First-principles data

Formula & Symmetry & Method & Largest clamped film e31f [C/m²] & Largest harvesting figure [GPa] \\
\hline
Rb3Nb(O2)4 & I-42m & DFT-r2SCAN & 0.47 & 2.4 \\